First-principles data

- Ni2Co3Cu3Al2 [Pm]: r2SCAN meta-GGA cell volume per atom 12 Å^3/atom
- CsNaZn3O4 [Cm]: r2SCAN meta-GGA mean Cs-site bond distance (CN = 2) 2.969 angstrom
- cubic gallium(II) sulfide [#225], lattice parameters set to GaSe values: r2SCAN meta-GGA average nearest-neighbour interatomic distance 2.737 angstrom, mean S-site bond distance (CN = 6) 2.737 angstrom
- rhombohedral MgCd3SeTe3 [#160]: r2SCAN meta-GGA calculated lowest direct band-gap energy E_dir 1.310 eV
- tetragonal Au4In3Sb [#139]: r2SCAN meta-GGA volumetric mass density 11.32 g/cm^3, average nearest-neighbour interatomic distance 2.831 angstrom, lattice parameter along the a axis 5.683 angstrom, unit-cell edge length c 11.39 angstrom, mean In-site bond distance (CN = 6) 2.840 angstrom
- B7N2P5 [I-4m2]: PET-OMat-S (machine-learned potential) min. optical phonon freq. at Γ (imag. as negative) 142.3 1/cm
- triclinic C4H5N3O5 [#2]: r2SCAN+D3(BJ) (remark: without LO-TO splitting) ω_max(Γ) 3619 1/cm
- trigonal HfVS3Te [#156], (0001) in-plane biaxial strain of -3%: r2SCAN-L net spin moment 0.2 μB/atom
- La2Mn2CSi2 [C2/m]: r2SCAN meta-GGA formation enthalpy -0.5 eV atom⁻¹
- BaOsPtO6 [P-31c]: MACE-MPA-0 (machine-learned potential) min. optical phonon freq. at Γ (imag. as negative) 42.87 1/cm
- tetragonal germanium(IV) sulfide [#122], (100) in-plane biaxial strain of +2%: HSE06 hybrid DFT (remark: doubtful) (100) out-of-plane strain -0.963 %
- chalcopyrite-type CuPN2, +1.6% (100) biaxial strain, out-of-plane dimension fixed: GLLB-SC calculated lowest direct band-gap energy E_dir 3.985 eV
- monoclinic Sn3Br8 [#14]: rVV10 cell volume per atom 32 Å^3/atom
- rhombohedral PdPbI6 [#166]: BEEF-vdW cell volume per atom 45 Å^3/atom
- tetragonal Pt5NiPdSi2 [#119], (001) in-plane biaxial strain of +1%: HSE06 hybrid DFT calculated band gap Eg 0.0 eV
- Cu4Cd2SnSiS2Se6 [Cm], +1% uniaxial strain along [001]: r2SCAN meta-GGA strain energy 0.471 meV/atom, applied uniaxial stress (σ > 0 for tension) 0.678 GPa